Simulation summary

Within r2SCAN+rVV10, the band of the bend of OH bonded to Si (the 3rd highest in wavenumber of 3 such; 3 modes per cell) at the reacting site before the step Hf-O-H* + HfCl4 → Hf-O-HfCl3* + HCl (earlier: HfCl4 binds at O-H and loses Cl as HCl, then H2O replaces the grafted group's Cl with OH, releasing HCl (three times)) on (101)-oriented alpha-cristobalite SiO2 with 4.9 Q3 Si-OH surface sites per nm² (cell area 1.6 nm²) (remark: such values missed their lab check in r2SCAN+rVV10; less sure, as it couples to atoms that were held) is found to have a mean harmonic wavenumber weighted by IR intensity of 894 1/cm and an ω_harm (D in place of H) of 649 1/cm.

A complex of a substitutional N impurity and a substitutional Ge impurity in Si-I (charge -1, C3v symmetry, local vibrational mode: the only one, 2-fold degenerate) was studied in HSE06 at r2SCAN's lattice, where its harmonic vibrational frequency (64-site supercell, single k-point) equals 704 1/cm.